Simulation summary

orthorhombic ZnGeN2 (space group Pna21), (100) surface, 13.6 Å film by GGA-PBE (remark: doubtful: it includes the strain energy of another functional's geometry) → surface energy 1.60 J/m²
vacancy-ordered double perovskite cesium hexachlorostannate(IV), (110) face, 3.7 Å thick film by GGA-PBEsol → surface energy 0.12 J/m²
ordered Mg<sub>0.25</sub>Cd<sub>0.25</sub>Zn<sub>0.5</sub>S (11-20) (space group P3m1), 3.9 Å thick film by r²SCAN (remark: doubtful: it includes the strain energy of another functional's geometry) → surface energy 0.43 J/m²
niobium monoarsenide (110) (space group I4<sub>1</sub>md), 4.9 Å thick film by SevenNet-0 (machine-learned potential) → surface energy 1.14 J/m²
ZrP2 (space group Pnma), (010) surface, 5.2 Å film by GGA-PBEsol → surface energy 1.46 J/m²
Co3Pd (space group Imm2), (100) surface, 6.4 Å film by GGA-PBE (remark: doubtful: it includes the strain energy of another functional's geometry) → surface energy 2.38 J/m²
zirconium oxide sulfide (001) (space group P2<sub>1</sub>3), 11.4 Å thick film by revPBE (remark: doubtful: it includes the strain energy of another functional's geometry) → surface energy 1.30 J/m²
NbTaHfC<sub>3</sub> (010) (space group Imm2), 4.5 Å thick film by GGA-PBE (remark: doubtful: it includes the strain energy of another functional's geometry) → surface energy 1.85 J/m²
ordered Ga<sub>0.6</sub>Al<sub>0.4</sub>P<sub>0.6</sub>As<sub>0.4</sub> (100) (space group Imm2), 7.8 Å thick film by GGA-PBEsol → surface energy 0.83 J/m²
Ag<sub>2</sub>BaS<sub>2</sub> (11-20) (space group P-3m1), 8.8 Å thick film by PET-OMat-S+D3(BJ) (machine-learned potential) → surface energy 0.64 J/m²
WC-type niobium(III) nitride (11-20), 7.3 Å thick film by r2SCAN+SOC (remark: doubtful: it includes the strain energy of another functional's geometry) → surface energy 3.18 J/m²
Ta<sub>2</sub>CSe (010) (space group Imm2), 8.1 Å thick film by PET-OMat-S (machine-learned potential) → surface energy 1.72 J/m²
TiSi (space group Cmmm), (010) surface, 6.2 Å film by r2SCAN+rVV10 (remark: doubtful: it includes the strain energy of another functional's geometry) → surface energy 1.38 J/m²
SnCu<sub>3</sub> (100) (space group Pmmn), 6.5 Å thick film by GGA-PBEsol → surface energy 1.38 J/m²
M'-type yttrium orthotantalate (010), 10.8 Å thick film by SevenNet-0 (machine-learned potential) → surface energy 0.63 J/m²
body-centered cubic gold (110), 4.6 Å thick film by EAM (force field) → surface energy 0.92 J/m²; vs measured: Au (Fm-3m): mean surface energy = 1.41 J/m² (at melting point, in vacuum, zero creep)